When Ba9SnO10 in P21, #4 (partner: Au(111)) is calculated with r2SCAN meta-GGA, the r²SCAN adhesion energy per unit area on gold (111) is 0.44 J/m2, the ratio of work of adhesion to work of cohesion for the interface with Au(111) (DFT-r2SCAN) is 0.26 and the interfacial energy with Au(111) (r2SCAN) is 0.68 J/m2.